Simulation summary

Mg₆GaSb [Pmm2, orthorhombic], neutral Sb-site vacancy, 32-atom cell / r2SCAN / average outward movement of the atoms coordinating the defect site -0.059 Å / largest atomic shift in the host crystal 0.193 Å